D019 GaFe3 | r²SCAN | N(E) within ~0.4 eV of EF 0.617 states/eV per atom | spin polarization ratio near the Fermi energy -44.50 % | highest spin magnetic moment among all atomic sites 2.634 μ_B; vs measured: GaFe3 (Fm-3m): ordered moment 1.5 μB (for Fe, 298 K, site A)
Zn3Ta (space group P-6m2) | r²SCAN | N(E) within ~0.4 eV of EF 0.484 states/eV per atom
MnBi2Pd3O8 (space group P-1) | r2SCAN-L | N(E) within ~0.4 eV of EF 0.196 states/eV per atom | spin polarization ratio near the Fermi energy -26.82 % | highest spin magnetic moment among all atomic sites 2.658 μ_B
Y4SiSb2 (space group I-42d), Lu substituting for Y, 1 in 16 | r2SCAN+D3(BJ) | N(E) within ~0.4 eV of EF 0.765 states/eV per atom
Ga3Zr2Mg3 (space group Pmmm) | HSE | N(E) within ~0.4 eV of EF 0.288 states/eV per atom
Sn4Sb3Te (space group Cmmm) | HSE12s | N(E) within ~0.4 eV of EF 0.418 states/eV per atom
Bi2ZnSc6 (space group P-62m), neutral H in an interstitial position, 27 atoms/cell | GGA-PBEsol | N(E) within ~0.4 eV of EF 1.236 states/eV per atom
Ti3MoSi4 (space group Pmmm), Re substituting for Mo, 1 in 4 | r²SCAN | N(E) within ~0.4 eV of EF 0.577 states/eV per atom
PdBa6N (space group R-3) | SCAN+rVV10 | N(E) within ~0.4 eV of EF 0.927 states/eV per atom
SnTe (space group P-3m1) | GGA-PBEsol | N(E) within ~0.4 eV of EF 0.248 states/eV per atom
ordered LaYAl1.5Ga0.5 (space group P-4m2) | MGGAC | N(E) within ~0.4 eV of EF 0.339 states/eV per atom
Ba5V5O14 (space group P-3m1) | BLYP | N(E) within ~0.4 eV of EF 0.350 states/eV per atom | spin polarization ratio near the Fermi energy 50.54 % | highest spin magnetic moment among all atomic sites 1.889 μ_B
MnAl12 (space group Im-3), Pd substituting for Al, 1 in 24 | HSE | N(E) within ~0.4 eV of EF 0.292 states/eV per atom
Ni12Pd2PtFe (space group Pmm2), neutral vacancy on the Ni sublattice (site 5 of 8), 32 atoms/cell | GGA-PBEsol | N(E) within ~0.4 eV of EF 1.372 states/eV per atom | spin polarization ratio near the Fermi energy -61.21 % | highest spin magnetic moment among all atomic sites 2.890 μ_B
Mo3TiZr2N6 (space group P312) | r²SCAN | N(E) within ~0.4 eV of EF 0.338 states/eV per atom
Mo2V2S5Se3 (space group P1), In substituting for Mo (next to 3 S and 3 Se), 1 in 4 | HSE06+D3(BJ) (remark: doubtful: the cells may be in different spin or electronic states, so their differences needn't come from the stated change) | N(E) within ~0.4 eV of EF 0.193 states/eV per atom
MnWNb14 (space group P4/mmm), neutral vacancy on the Nb sublattice (site 2 of 5), 32 atoms/cell | GGA-PBEsol | N(E) within ~0.4 eV of EF 1.152 states/eV per atom
La2Ir3AgSb4 (space group P-4m2), Pt substituting for Ir (4-fold site), 1 in 12 | GGA-PBEsol | N(E) within ~0.4 eV of EF 0.439 states/eV per atom
Hf3Si2 (space group P4/mbm), Cu substituting for Hf (6-fold site), 1 in 18 | r²SCAN | N(E) within ~0.4 eV of EF 0.561 states/eV per atom
SnCuAu2 (space group R3m), substitutional Zn on the Au site (11-fold site), dopant: Zn, 3.85% | HISS (remark: doubtful) | N(E) within ~0.4 eV of EF 0.226 states/eV per atom
AgMg3Ca2 (space group P63/mmc) | HSE | N(E) within ~0.4 eV of EF 0.522 states/eV per atom
Sc4C2SbP (space group P-6m2), As substituting for Sb, 1 in 4 | r²SCAN | N(E) within ~0.4 eV of EF 0.218 states/eV per atom
NiCrSrP2 (space group I-4m2), substitutional Co on the Cr site, 1/5 substitution | v2-sregTM | N(E) within ~0.4 eV of EF 0.569 states/eV per atom
Fe3LaSr2O9 (space group P-3m1), neutral vacancy on the Fe sublattice (site 2 of 2), 45 atoms/cell | r2SCAN+rVV10 | N(E) within ~0.4 eV of EF 0.147 states/eV per atom | spin polarization ratio near the Fermi energy 1.24 % | net spin magnetic moment per cell 30.64 μ_B | highest spin magnetic moment among all atomic sites 3.326 μ_B
2H-TaSe2, substitutional Zr on the Ta site, dopant: Zr, 12.5% | DFT-LDA (remark: doubtful: the cells may differ in a second way, such as a distortion that only some of them made, so their differences needn't come from the stated change) | N(E) within ~0.4 eV of EF 0.599 states/eV per atom
BiAgLa2 (space group P4/mmm), neutral Ag-on-Bi antisite, 32 atoms/cell | r2SCAN+SOC | N(E) within ~0.4 eV of EF 0.905 states/eV per atom
MoVS3Se (space group P1), Nb substituting for Mo (next to 4 S and 2 Se), 1 in 4 | rVV10 | N(E) within ~0.4 eV of EF 0.625 states/eV per atom | spin polarization ratio near the Fermi energy -3.49 % | net spin magnetic moment per cell 1.388 μ_B | highest spin magnetic moment among all atomic sites 0.435 μ_B
Nb3ZrC4 (space group R-3m), substitutional B on the C site (next to 3 Nb and 3 Zr), 1/16 substitution | r²SCAN | N(E) within ~0.4 eV of EF 0.323 states/eV per atom
SnTi3 (space group Pm-3m), substitutional K on the Ti site, 1/24 substitution | r2SCAN+SOC | N(E) within ~0.4 eV of EF 1.294 states/eV per atom
Ca2Ta2NiPd11 (space group I4/mmm) | r²SCAN | N(E) within ~0.4 eV of EF 0.575 states/eV per atom | mixing energy relative to CaTaPd6 and CaTaNi6 in the P4/mmm structure 41.79 meV atom⁻¹
α-Ti | HSE | N(E) within ~0.4 eV of EF 0.686 states/eV per atom
skutterudite Pt4LaGe12, neutral Pt interstitial, 34 atoms/cell | rev-vdW-DF2 | N(E) within ~0.4 eV of EF 0.351 states/eV per atom